Computed values

ωB97M-V/SMD//B3LYP-D4 with no outer waters run on aqueous [Pb(C2HO4)(H2O)2]⁺, distorted seesaw, singlet, ligand bound by 2 carboxyl O, protonated at carboxyl O; ligand, in any protonation state: oxalate finished: intrinsic atomic orbital (IAO) charge of the Pb atom = 1.43 e, IAO charge of oxalate = -0.70 e, mean IAO partial charge on the H₂O ligands = 0.14 e, most positive IAO partial charge among the hydrogen atoms = 0.439 e